Calculated properties

Q: What does DFT (r2SCAN) give for La<sub>4</sub>Cu<sub>4</sub>O<sub>4</sub>SSe<sub>3</sub> (space group P4mm, no. 99) (+0.8% [110] uniaxial strain)?
A: The directionally averaged hole effective mass (harmonic mean) is 0.727 m_e, the strain energy is 0.457 meV atom⁻¹ and the uniaxial stress σ (positive in tension) is 1.098 GPa.

Task: estimate the hybrid DFT (HSE06) result for Y<sub>2</sub>FeAu (space group P4/mmm, no. 123) (+0.75% isotropic strain within the (001) plane) (remark: doubtful).
Answer: net spin moment 0.54 μB/atom

Task: estimate the GAM result for SbInO<sub>3</sub> (space group Pnma, no. 62).
Answer: atomic volume 14.4 Å³/atom

Q: What does DFT (r2SCAN) give for In3GaAs2Sb2 (space group Pmm2)?
A: The a is 4.389 Å, the b lattice parameter is 4.413 Å, the lattice parameter c is 12.50 Å, the theoretical density is 5.539 g cm⁻³, the mean nearest-neighbour distance is 2.655 Å and the shortest As–neighbor distance in the first coordination shell is 2.557 Å.

Task: estimate the DFT (PBEsol) result for Fe<sub>3</sub>AlN<sub>4</sub> (space group R3m, no. 160).
Answer: DOS within ~0.2 eV of E<sub>F</sub> 0.691 states/eV per atom, electron spin polarization in an energy window around E<sub>F</sub> -3.98 % and largest local magnetic moment (spin contribution) 0.129 μB

Task: estimate the DFT (r2SCAN) result for CdMg4S2Se3 (space group I-4m2).
Answer: elastic stiffness constant C<sub>33</sub> 65.19 GPa, elastic stiffness constant C<sub>44</sub> 26.84 GPa, Poisson's ratio (Voigt–Reuss–Hill average) 0.349, speed of sound (longitudinal, polycrystalline) 4.843 km/s, speed of sound (shear waves, polycrystal) 2.331 km/s and θ<sub>D</sub> from elastic constants 266.2 K

Task: estimate the DFT (PBEsol) result for Cu2HgSnS3Se (space group Cm).
Answer: atomic volume 21.7 Å³/atom

Task: estimate the DFT (r2SCAN) result for MgCrGaO<sub>4</sub> (space group Imma, no. 74) (remark: not the ground state).
Answer: directionally averaged hole effective mass (harmonic mean) 2.368 m_e, largest local magnetic moment (spin contribution) 2.862 μB and median ħω of optical transitions 7.921 eV